Computed values

Calculations on trigonal Al6As2PSb3 (space group P31m) with PW91 (remark: doubtful: it includes the strain energy of another functional's geometry) yield an Al2AsSb–Al2PSb mixing energy (P3m1 endmembers as reference) of -1.200 meV/atom.